Calculated properties

Formula, Symmetry, Case, Method, Remark, Result
O vacancy with added NH near the a-Al2O3/a-InGaZnO4 interface, -, 6.4 Å into the amorphous InGaZnO4 from interface 1, DFT (r2SCAN), one site in one model; not checked against measurements, "E_bind (>0 = bound) relative to free NH•, charge 0 before and after 3.61 eV"
bare W(110) slab, -, "reaction [C5H14NSi]* + HfCp(OMe)3 → OMe* + [C5H14NSi]Hf(C5H5)(OMe)2* (HfCp(OMe)3 = (cyclopentadienyl)trimethoxohafnium) at a full inhibitor layer of (dimethylamino)trimethylsilane (bound by SiMe3(NMe2) → SiC5H14N* + ½ H2; 2.0 per nm²), 1.48 nm² cell", optB88-vdW//r2SCAN+rVV10, not checked against measurements, "transition-state level, with the zero of energy at the separated reactants 1.64 eV; activation barrier from the adsorbed state 2.55 eV; reaction energy from the separated reactants to the adsorbed products 0.48 eV"
surface dissociation step AlCl2* + * → AlCl* + Cl* on Al/Ni-terminated NiAl(110), -, -, harmonic transition-state theory on rev-vdW-DF2, this method missed its lab check on barriers; the saddle has no imaginary mode on a rigid slab, "log10(k_f/s⁻¹) at 200 °C 7.8; log10(k_f/s⁻¹) at 300 °C 8.6; log10(k_f/s⁻¹) at 400 °C 9.2; log10 of the reverse rate coefficient in s⁻¹ per surface site at 300 °C, for unit coverages of the reacting species 12.2"
gas-phase dissociative electron attachment e⁻ + TiF2(NMe2) → TiF2 + NMe2⁻, -, -, CCSD(T)//ωB97X-D3(BJ), not checked against measurements, thermochemical threshold E_th(0 K) 3.40 eV
NH* dissociation to H* and N* on the Al-terminated Al3Ta(110) surface, -, -, rev-vdW-DF2, -, "N–H distance in the transition state, breaking bond 1.66 angstrom; abs(ν_imag) at the TS, rigid slab 1119 cm-1; q_Bader(ads) at the TS -2.17 e; zero-point energy correction to the forward activation energy -0.19 eV"
a Si dangling bond (backed by two Si and one O) near the interface of HfSiO4 on Si(001), -, "0.7 Å into the Si from interface 1, the upper (001) face of Si against HfSiO4, total charge 0, reaction: Si• + H2 → Si-H + H", DFT (r2SCAN), "one path at one site in one model; the released atom ends up bonded, not free; the products have a lower arrangement; the same calculation in HSE06 missed its lab check", backward barrier 0.74 eV; reaction energy (negative = exothermic) -0.10 eV
Zn + Tl system (two neutral atoms in free space), -, "lowest electronic state found, the interaction energy over the bare nuclei's repulsion", scalar-relativistic r2SCAN, not checked against measurements, interatomic screening function at 0.35 Å separation 0.0847; interatomic screening function at 0.4 Å separation 0.0664; interatomic screening function at 0.45 Å separation 0.0528; interatomic screening function at 0.5 Å separation 0.0422; interatomic screening function at 0.6 Å separation 0.0266; interatomic screening function at 0.7 Å separation 0.0174
process TaH3(g) + e⁻ → TaH2(g) + H⁺(g) + 2e⁻, -, -, PBE0-D3(BJ)//ωB97X-D3(BJ), not checked against measurements; a ground state's spin is unsure, thermochemical threshold E_th(0 K) 16.70 eV
Si + Pb system (two neutral atoms in free space), -, "lowest electronic state found, the interaction energy over the bare nuclei's repulsion", scalar-relativistic r2SCAN, not checked against measurements, interatomic screening function at 0.25 Å separation 0.161; interatomic screening function at 0.3 Å separation 0.125; interatomic screening function at 0.35 Å separation 0.0983; interatomic screening function at 0.4 Å separation 0.0785; interatomic screening function at 0.45 Å separation 0.0631; interatomic screening function at 0.5 Å separation 0.0511
monoclinic (P21/c) Hf0.5Zr0.5O2 with Al on 6.25% of the cation sites and compensating vacancies on 1.56% of the O sites, -, "clamped to the polar phase's (001) plane at -3% biaxial strain, in its own lowest orientation, one quasi-random Hf15Zr15Al2O63 cell", DFT (PBEsol), not checked against measurements, "mean static relative permittivity at constant strain 18.4; out-of-plane static permittivity at fixed strain, long axis along the film normal and twofold axis in plane 15.8; mean electronic dielectric constant 5.07; smallest principal static relative permittivity, strain-clamped 15.3; middle eigenvalue of the static dielectric tensor at fixed strain 19.1; highest principal static k value at fixed strain 20.8"
α-aluminum(III) oxide, -, "substitutional Cd impurity at the Al site, in its lowest form at each charge", HSEsol, the supercell may bias an open shell's anisotropy; not checked against measurements, "P_min (q = +1, E_F at VBM), lowest principal value of the elastic dipole tensor P_ij (P > 0 for expansion) 14.6 eV; intermediate principal value of the elastic dipole tensor (positive = expansive) for charge state +1, Fermi level at the VBM 14.6 eV; largest principal elastic dipole component, q = +1, Fermi level referenced to and set at the VBM (positive sign for lattice dilation) 20.4 eV"
reaction TiBr4(gas) + 4 SiH3N(CH3)2(gas) ⟶ TiSi2(solid) + 4 CH3NCH2(gas) + 2 SiBr2(gas) + 8 H2(gas), -, -, ωB97M-V with measured sublimation enthalpies and rev-vdW-DF2's formation energy of the solid, this method missed its lab check, 298 K reaction enthalpy 7.14 eV
reaction Rh(acac)2* + O* → Rh(acac)* + CH3C(O)2CHC(CH3)O* on Rh(211), -, acac: acetylacetonate, optB88-vdW//rev-vdW-DF2, this method puts whole depositions too far uphill, reaction energy with each species adsorbed separately 0.51 eV
Ti-doped Pbcn Hf0.5Zr0.5O2 (3.12 cat.% Ti), -, "stress-free, one quasi-random Zr16Hf15TiO64 cell", r2SCAN+rVV10, -, effective coordination number of oxygen 2.9; average length of bonds to O 2.083 angstrom
"the aqueous conversion of [Ta(C10H12N2O8)(OH)(H2O)] (square antiprismatic, singlet, ligand bound by 2 amine N and 4 carboxyl O) to [Ta(C10H12N2O8)(OH)] (pentagonal bipyramidal, singlet, ligand bound by 2 amine N and 4 carboxyl O)", -, "balanced by liquid water; ligand, in any protonation state: ethylenediaminetetraacetate", ωB97M-V/SMD//B3LYP-D4 with no outer waters, not checked against measurements, standard Gibbs energy difference (products − reactants) at 25 °C -12.4 kJ/mol
V_O with added N near the a-Al2O3/a-InGa3Zn2O8 interface, -, 0.4 Å into the amorphous Al2O3 from interface 2, hybrid DFT (HSE06), one site in one model; a metastable level; this method missed its lab check, "trap energy E_T − E_V for the 0/-1 transition, with respect to the a-InGa3Zn2O8 valence band 1.76 eV"
Pt(111)/a-Al2O3/Pt(111) stack, -, interface 1, DFT (r2SCAN), one small model of the interface; the same calculation in HSE06 failed its lab check on electron barriers, hole Schottky barrier height at the metal/oxide interface 1.71 eV
B at the coincidence interface of Mo(110) with N-terminated WC-type TaN(0001), -, "one solute atom per 1.05 nm², matched at 15:14 surface cells, rotated by 0.4°, TaN strained by 1.4% and -0.7%", DFT (r2SCAN), "this method missed its lab check; an idealized interface, with no sites tried inside the TaN; the fracture surfaces are metastable", "Rice-Wang change in cleavage work per impurity atom (negative when embrittling), impurity left on the TaN side of the cleaved interface -1.42 eV; areal change in work of separation caused by the solute (negative if embrittling), solute on the TaN fracture surface -0.22 J/m^2"
HfF4(100) with one added HfF4 unit, -, "reaction Hf(CH3)2* + F* + CH4(g) → Hf(CH3)3* + HF(g) at the added Hf atom (originally bonded to 6 F), 1.52 nm² cell", r2SCAN+rVV10, not checked against measurements, reaction energy ΔE for taking up the ligand 2.73 eV
"F/diamond(100), coverage 2.0 F nm⁻², adsorbed on the clean 2×1 reconstruction with symmetric dimers", -, "removal of one surface atom as CF2(g), 1.01 nm² cell", HSE06//r2SCAN+rVV10, not checked against measurements; an upper bound; r2SCAN+rVV10's magnetism here may be an artefact, "ΔE_rem (minimum over sites found, any ligands supplied by the surface) 8.44 eV"
amorphous In-Ga-Zn-O (In:Ga:Zn = 1:1:4), -, "In atom (bonded to 6 O; 3.61 Å from the defect) at interstitial H (charge -1; as a hydroxyl; nearest metals Ga at 2.5 Å, Zn at 2.6 Å, Zn at 2.6 Å, In at 2.6 Å and Zn at 2.7 Å)", DFT (r2SCAN), "such values missed their lab check, which had only other elements; a learned potential made the glass; it may ionize in a larger cell; metals trap two of the electrons, and in HSE06 such forms are almost never as stable as charge +1", C_Q(¹¹⁵In) 247 MHz; quadrupolar asymmetry 0.53
YTe2, No. 129, r2SCAN structure, DFT (r2SCAN), "without dispersion, so weakly bound layers or chains may lie too far apart", areal ballistic conductance for transport normal to the (001) plane 0.0116 ×10¹⁵ S/m²; areal ballistic conductance for transport normal to the (100) plane 0.378 ×10¹⁵ S/m²; areal ballistic conductance for transport normal to the (110) plane 0.311 ×10¹⁵ S/m²; areal ballistic conductance for transport normal to the (101) plane 0.338 ×10¹⁵ S/m²; areal ballistic conductance for transport normal to the (111) plane 0.293 ×10¹⁵ S/m²
β-carborundum, -, substitutional Pb impurity at the C site, G₀W₀@r2SCAN + r2SCAN relaxation energies, "spin-orbit coupling matters here, and is left out; not converged with the cell's size; not checked against measurements", (+/0) CTL above the VBM 1.25 eV
amorphous InGaZnO4 quenched at 3 K/ps, -, "O atom (bonded to 1 In, 1 Ga and 1 Zn; 2.54 Å from the defect) at interstitial H (charge -1; as H on metal; nearest metals Zn at 1.7 Å, In at 1.8 Å, In at 2.8 Å, Ga at 3.3 Å and Zn at 3.5 Å)", DFT (r2SCAN), such values missed their lab check; a learned potential made the glass; usually not the lowest form at this charge, ¹⁷O C_Q 5.55 MHz; quadrupolar asymmetry 0.30
NiSi(010)/TiN(111)/NiSi(010) sandwich with MnP-type NiSi and 7 atomic planes of N-terminated rock-salt TiN, -, "listed from the bottom up, matched at 4:15:4 surface cells, strained by up to 3.7%, each crystal's close-packed rows turned from the last one's by 5° then 5°", DFT (r2SCAN), this method missed its lab check; an idealized interface, adhesion work between TiN and the top NiSi 2.54 J/m^2
a-GaZnO (Ga:Zn = 1:2), -, "O atom (bonded to 3 Zn; 2.76 Å from the defect) at an O vacancy holding two H (charge 0; as two H on metals; the missing O was bonded to 1 Ga and 3 Zn; nearest metals Zn at 1.6 Å, Ga at 1.9 Å, Zn at 1.9 Å, Zn at 3.0 Å and Zn at 3.2 Å)", LAK on r2SCAN geometries, such values missed their lab check; a learned potential made the glass, ¹⁷O C_Q 4.35 MHz
"(2×1) Si(100) with H on every dimer atom, one each", -, "etch step F2(g) → F (on a further Si) + F (on its neighbour Si), with the surface's Si-Si and Si-Si parted (the first reaction of F2 near the Si-Si back bond of (*Si)2(*SiH)SiH), 1.18 nm² cell", r2SCAN+rVV10, not checked against measurements, reaction energy from the separated reactants to the product -6.03 eV
"Ir(111), with a quarter layer of O in fcc hollows (2×2)", -, "O atom (bonded to C and Mo) of intact adsorbed Mo(CO)6, coverage 0.98 per nm²", r2SCAN+rVV10, "partly dissociated, with a bond stretched by over 18%; at best metastable, as a reacted form is lower; a bond of the surface opens", bonded O–C distance 1.18 angstrom; bonded O–Mo distance 2.37 angstrom; z − z(top heavy atom of the adsorbate-free surface) 1.9 angstrom
unimolecular decomposition ZnCl(OSiH3)⁻ → Cl⁻ + Zn(OSiH3) in vacuum, -, -, ωB97M-V//ωB97X-D3(BJ), not checked against measurements, dissociation energy at 0 K 1.92 eV
reaction Hf(CH3)2(Cp)* → Hf(CH3)(Cp)* + CH3* on Si-terminated HfSi(210) (axes b < c < a), -, -, RPBE//rev-vdW-DF2, this method puts whole depositions too far uphill, reaction energy with each species adsorbed separately 0.38 eV
GaV2C MAX phase, -, -, RPBE, not checked against measurements, "resistivity–mean free path product for transport along a, constant-λ approximation 10.5 ×10⁻¹⁶ Ω m²; product of bulk resistivity and electron mean free path for current along c, with constant mean free path 18.1 ×10⁻¹⁶ Ω m²; product of bulk resistivity and electron mean free path, averaged over current directions, with constant mean free path 12.2 ×10⁻¹⁶ Ω m²"
SiO2(101) surface (α-cristobalite) bearing 4.9 OH/nm² as single silanols, -, "reaction O-Si(nPr)Cl2* + H → O-Si(nPr)Cl* + HCl (ligand's removal by a hydrogen atom; following O-H* + Si(nPr)Cl3 → O-Si(nPr)Cl2* + HCl; the grafted Si is bonded to one O of the surface), 1.63 nm² cell", transition-state theory on rev-vdW-DF2//r2SCAN+rVV10, not checked against measurements, log10 of the reaction rate per free site in s⁻¹ from the gas at 1 Torr and 100 °C -0.7; log10 of the reaction rate per free site in s⁻¹ from the gas at 1 Torr and 200 °C 0.6; log10 of the reaction rate per free site in s⁻¹ from the gas at 1 Torr and 300 °C 1.5; log10 of the reaction rate per free site in s⁻¹ from the gas at 1 Torr and 400 °C 2.1